Computed values

formula & symmetry & case & theory & result \\
\hline
Hf$_2$ZrS$_2$Se$_4$ & - & two-dimensional structure, +1.5% uniaxial strain in its plane, at right angles to a shortest lattice vector & r²SCAN & frequency of the lowest Γ-point optical mode (negative values denote imaginary frequencies) 53.54 1/cm \\
K$_3$AgCr$_2$O$_8$ & P-3m1, no. 164 & - & PBE & formation enthalpy -1.81 eV/atom \\
Nb$_2$CN & Imm2, no. 44 & - & PBE & V/N 11.2 Å³/atom \\
ScSi$_2$TaO$_8$ & I-4, no. 82 & - & PBE & mass density 5.887 g/cc; average distance from each atom to its closest neighbor 1.739 Å; unit-cell edge length a 4.702 Å; unit-cell parameter c 10.46 Å; average distance from the Si site to its first coordination shell 2.007 Å \\